DFT results

BaSrZrTaO6 (space group F-43m, no. 216) / SG4 (remark: doubtful: the cell and its end members may not have kept one structure) / mixing enthalpy with respect to Fm-3m Ba2ZrTaO6 and Fm-3m Sr2ZrTaO6 2.220 meV/atom